According to DFT-PBEsol, ZrPtPdMg (space group F-43m) has a mean atomic volume of 16.9 Å3/atom.
According to rSCAN, Zr2WRh (space group P4/mmm, tetragonal) has a mean atomic volume of 18.1 Å3/atom.
At the PET-MAD-S 1.6 (machine-learned potential) level, CsKBr2 (space group R-3m, rhombohedral) shows a mean atomic volume of 42.0 Å3/atom.
At the DFT (r2SCAN) level, RbTlSiSe3 (space group P1, triclinic) shows a mean atomic volume of 32.1 Å3/atom.